ordered MgHf$_{0.5}$Ti$_{0.5}$P$_{2}$ in P-1, triclinic
functional: PBEsol+DMFT
computed energy band gap: 0.00 eV

Mn2AgAl3 in P4/mmm
functional: r2SCAN
computed energy band gap: 0.00 eV